| formula | space group | system | theory | remark | valence band maximum below the vacuum level [eV] |
|---|---|---|---|---|---|
| ordered W0.5Mo0.5Te2 | No. 8 | free-standing 2D crystal, 4 layers thick | rVV10 | doubtful | 4.90 |
| MgCdSe2 | Pmn21 | (100) surface, 8.5 Å film | HSE06@PBE | - | 6.62 |
| GaAlO3(11-20) surface | No. 148 | thickness t = 4.9 Å | GGA-PBEsol | - | 6.79 |
| BN | P-6m2 | sheet, 3 layers | r2SCAN+rVV10 | - | 6.02 |